Calculated properties

r²SCAN+rVV10 + harmonic transition-state theory on rescaled rev-vdW-DF2 geometries and vibrations run on inward diffusion of F at the Si-terminated tetragonal WSi2(112) surface, the most weakly bound atom of an adsorbed layer of 4.8 F atoms/nm² (4 per cell), with the others left on the surface, from its most stable site on the surface to that up to 2.15 Å deep (remark: not checked against measurements; the saddle leads to a state with another adatom moved) finished: base-10 logarithm of the rate constant in s⁻¹ at 200 °C = -44.3, base-10 logarithm of the rate constant in s⁻¹ at 300 °C = -34.5, base-10 logarithm of the rate constant in s⁻¹ at 400 °C = -27.6
r²SCAN+rVV10 on r²SCAN geometries run on rhombohedral Al2O3 in R-3c, cleavage fracture on a (01-12) plane decorated with Si_Al substitutional defects, corundum-type structure, 2.05 Si per nm² or 1 per 2 primitive cells of the plane, neutral cell, cut between atomic planes 1.35 Å apart, with O outermost on both sides (remark: not checked against measurements) finished: change in the work of rigid separation from the pure host value, per silicon atom = -1.34 eV, σ_max of the rigid traction–separation curve (estimated at the r²SCAN peak position) = 42.0 GPa, estimated change in peak cohesive stress (σ_max − σ_max,pure)/σ_max,pure at the r2SCAN peak-traction opening = -5.4 %
rev-vdW-DF2//r²SCAN+rVV10 run on Si0.5Ge0.5(001)-(2×1) at the Si in-plane lattice parameter (ε = −2.0%), otherwise clean, reaction SiH2CH3* → SiH2* + CH3* (decomposition of an adsorbed fragment; the group's CH3 moves to a surface Si atom that is two bonds from its site, and its Si atom bonds to a surface Ge atom that is two bonds from its site) at the two atoms of one dimer (Si-SiH2CH3 and Si-H), surface supercell of 2.36 nm² (remark: not checked against measurements; one random arrangement of the alloy; the reference surface relaxed to a lower form) finished: ΔE_rxn, product at the best site found = -0.19 eV
r²SCAN run on bcc Mo Σ5 (210)[001] symmetrical tilt grain boundary with Rh impurity, most stable site, solute coverage of 1 atom per 0.89 nm² finished: r_min(Rh–Mo) measured from the solute = 2.53 Å, Bader charge of the Rh solute = -1.02 e, Voronoi polyhedral volume of the Rh solute atom = 15.1 Å^3